Q: What does vdW-DF3-opt2 give for NaHTe [P2<sub>1</sub>/m]?
A: The lowest optical-branch frequency at the BZ center (negative for an imaginary mode) is -128.7 cm-1.

Q: What does DFT-LDA give for ZnGaAl [F-43m]?
A: The lowest optical-branch frequency at the BZ center (negative for an imaginary mode) is 165.3 cm-1.

Q: What does r²SCAN+D3(BJ) give for indium monosulfide [Fmm2]?
A: The lowest optical-branch frequency at the BZ center (negative for an imaginary mode) is 42.61 cm-1.

Task: estimate the hybrid DFT (HSE06) result for BeHgS<sub>2</sub> [Pmc2<sub>1</sub>].
Answer: lowest optical-branch frequency at the BZ center (negative for an imaginary mode) 32.51 cm-1

Task: estimate the DFT (PBEsol) result for Ni<sub>2</sub>AuCd [P4/mmm] (+1% uniaxial strain along [100], other dimensions held).
Answer: lowest optical-branch frequency at the BZ center (negative for an imaginary mode) 82.90 cm-1

Q: What does BEEF-vdW give for HgCd<sub>3</sub>S<sub>3</sub>Se [R3m]?
A: The lowest optical-branch frequency at the BZ center (negative for an imaginary mode) is 19.93 cm-1.

Q: What does SevenNet-l3i5 (machine-learned potential) give for Ni2AlSi [Fm-3m] (on the lattice of Ru2AlSi)?
A: The lowest optical-branch frequency at the BZ center (negative for an imaginary mode) is -45.13 cm-1.

Q: What does GFN1-xTB (tight binding) give for Ga5PAs4 [Imm2]?
A: The lowest optical-branch frequency at the BZ center (negative for an imaginary mode) is 54.74 cm-1.